Calculated properties

When the reaction O-H* + SiCl4 → O-SiCl3* + HCl (first ligand exchange) on hydroxylated wurtzite-phase ZnO(0001) surface, with 5.6 bridging OH per nm² (slab area 1.08 nm² per cell) is calculated with RPBE//r2SCAN+rVV10 (remark: not checked against measurements; other bonds change too; the polar slab has an unscreened field), the reaction energy (from the separated reactants to the separated products) is -0.26 eV.

We ran HSE06+D3(BJ) on S_O near the a-HfO2/monolayer MoS2 interface (1.4 Å into the amorphous HfO2 from interface 2, at a site bonded to 3 Hf, Fermi level at the VBM of monolayer MoS2, against orthorhombic S8 and O2 molecules) (remark: one site in one model; a nearby site is lower; a lower state of another sort isn't counted; includes a wider rearrangement of the stack; not checked against measurements) and found that its formation energy (charge +3) is -1.79 eV.

We ran GGA-PBEsol on Fe4 cluster adsorbed on clean RuO2(110) (lowest-energy isomer identified, without surface reaction) (remark: the same calculation in r2SCAN+rVV10 missed its lab check; rests on an intact structure that is metastable against reacting with the surface; the slab's magnetism may be an artefact) and found that its energy to detach one atom as an isolated adatom is 0.74 eV.

When an SnS-type monolayer of SiSe (relaxed from a polar start) is calculated with HSE06 on r2SCAN+rVV10 geometries (remark: not checked against measurements; another form is lower than the polar one), the valence band maximum relative to the vacuum above (at Γ) is -5.533 eV and the conduction band minimum relative to the vacuum above (at 0.78 of the way from Γ to Y) is -3.614 eV.

We ran HSE on Si on the Hf site adjacent to Lu on the Hf site (SiHf–LuHf) in monoclinic hafnium(IV) oxide (charge 0, spin 1/2, about C1 symmetry, nucleus: Hf with 7 O at 2.02 to 2.32 Å, 2.11 Å from the atom with the most spin) (remark: a lower, rearranged state exists; the isotropic part lacks core polarization) and found that its isotropic ¹⁷⁷Hf hyperfine coupling a is -9.57 MHz and its axial ¹⁷⁷Hf hyperfine coupling b (A∥ = a + 2b) is 0.70 MHz.

We ran HSE06-D3(BJ)//r2SCAN+rVV10 with a ωB97M-V cluster correction on the etch step (*O)SnF3 + HF(g) + H2O(g) → *OH + H2O(g) + SnF4(g) (HF breaking the last Sn-O back bond, with H2O as the proton's relay; once the site has reacted with 2 HF; Sn in place of the reacting Si atom; the site also has a dative bond to *OH) on single-silanol-terminated (101) surface of α-cristobalite SiO2 with a hydroxyl density of 4.9 nm⁻² (supercell cross-section 1.63 nm²) (remark: r2SCAN+rVV10 missed its lab check on barriers; a barrierless path may exist; a higher saddle may lie on the way; other bonds change too; the saddle covers only a later part of the step; the saddle covers only part of the step) and found that its reverse barrier (from the adsorbed products) is 0.59 eV.

When the gas-phase ligand exchange Mo((CH3)3CN)2(N(CH3)2)2 + SiH2Cl2 → Mo((CH3)3CN)2(N(CH3)2)Cl + SiH2ClN(CH3)2 is calculated with ωB97X-D3(BJ), the Mo-N distance (reacting bond in the first reactant) is 1.96 Å, the Mo-N Mayer bond order (reacting bond in the first reactant) is 0.81, the Hirshfeld charge on the Mo in the first reactant is 0.76 e, the Si-Cl distance (reacting bond in the second reactant) is 2.04 Å, the Si-Cl Mayer bond order (reacting bond in the second reactant) is 1.18 and the Hirshfeld charge on the Si in the second reactant is 0.35 e.

When a Zn atom (bonded to 4 O; 3.97 Å from the defect) at interstitial H (charge +1; as a hydroxyl; nearest metals Ga at 2.4 Å, Zn at 2.6 Å, Ga at 3.2 Å, Zn at 3.4 Å and Zn at 3.6 Å) in amorphous Ga-Zn oxide (Ga:Zn = 1:1) is calculated with LAK on r2SCAN geometries (remark: such values missed their lab check; a learned potential made the glass; includes a lasting rearrangement of the glass), the quadrupole coupling C_Q of ⁶⁷Zn is 21.4 MHz.

We ran r2SCAN on HSE06 geometries on an interstitial Mo atom (Mo_i) in 4H-carborundum (4H polytype, charge +3, spin 3/2, about C3v symmetry, nucleus: C with 4 Si at 1.84 to 1.90 Å, 3.97 Å from the atom with the most spin, mean of 3 alike) (remark: the ground state is unsure) and found that its net spin on the atom (in its Voronoi cell) is 0.022 electrons.

When Pt on Si's site next to Sn on Si's site in diamond cubic Si in Fd-3m (charge +1, spin 1/2, about Cs symmetry, nucleus: Si with 1 Pt at 2.34 Å and 3 Si at 2.34 to 2.39 Å, 4.04 Å from the atom with the most spin, mean of 2 alike) is calculated with PBEsol on HSE06 geometries, the net spin on the atom (in its Voronoi cell) is 0.059 electrons.

When anatase TiO2 with 2 In for Ti and 1 O vacancy in 24 formula units (lowest arrangement found, stress-free, space group Pm) is calculated with r2SCAN+rVV10 (remark: not checked against measurements), the shortest lattice constant is 3.775 Å, the middle lattice constant is 3.780 Å, the longest lattice constant is 9.737 Å, the volume per formula unit is 34.73 Å³ and the largest displacement from an ideal site is 0.58 Å.

We ran r2SCAN with HSE06 band edges on Sc on the Li site (ScLi) in trigonal lithium metaniobate (optimal growth conditions for doping, Sc at -4.38 eV and Li at -1.75 eV on a chemical-potential scale where the pure elements are 0) (remark: not checked against measurements) and found that its formation energy with Fermi level at valence band top (charge +2) is -7.41 eV and its formation energy with Fermi level in mid gap is -2.38 eV.

When an N atom (in a molecule with no bond to the surface; bonded to 2 C and Mo; accepting an H bond from N; one of 2 alike) of intact adsorbed Mo(NtBu)2(NMe2)2 on β-Si3N4(0001) termination carrying 6.0 NH2 + 6.0 NH per nm² (coverage 0.67 × 10¹⁴ cm⁻²) is calculated with r2SCAN ΔSCF on r2SCAN+rVV10 geometries (remark: its lab check passed, but had no case like this), the core-level N 1s binding energy (from the vacuum level of the adsorbate-free surface, calibrated to one measured line) is 402.51 eV, the core-level N 1s binding-energy shift (relative to the substrate's own line) is 2.09 eV, the initial-state part of the N 1s shift (relative to the substrate's own line) is 2.08 eV and the final-state (screening) part of the N 1s shift (relative to the substrate's own line) is 0.01 eV.

When Hf on the Al site adjacent to Ge on the Al site (HfAl–GeAl) in α-aluminum(III) oxide (most favourable atomic arrangement for each defect charge) is calculated with DD-r2SCAN (remark: not checked against measurements), the transition level above valence band (0/-1) is 8.06 eV, the pressure coefficient of the transition level's height above the valence band (0/-1) is 22 meV/GPa and the pressure coefficient of the transition level's depth below the conduction band (0/-1) is 28 meV/GPa.

When Ir on the Al site (IrAl) in aluminium nitride (spin state with total moment 2 μB for defect charge -2 and 1 μB for defect charge -3, metastable form of the defect at charge -3) is calculated with DD-r2SCAN (remark: such values missed their lab check), the emission width at 0 K (hole capture at charge -3) is 0.45 eV.

When SiH3SiH2* on CsCl-structured RuSi(110), Ru/Si-terminated, precovered with 14.4 Si nm⁻² (cell cross-section 0.97 nm^2) is calculated with optB88-vdW//rev-vdW-DF2 (remark: the same calculation in rev-vdW-DF2 missed its lab check on clean surfaces; the surface itself rearranges), the formation energy (against SiH4(g) and H2(g)) is -0.61 eV.